LiNbO3-type TiFeO3 / WC / magnetization M: 0.00 μB/atom
LaAlGe (P-6m2) / DFT (PBEsol) / formation energy from the elements: -0.73 eV atom⁻¹
CdGa4Sb4S (R3m) / DFT (PBEsol) / atomic volume: 27.8 Å³/atom
K3In2Br5 (I4/mmm) / DFT-LDA (remark: doubtful: it includes the strain energy of another functional's geometry) / formation energy from the elements: -1.49 eV atom⁻¹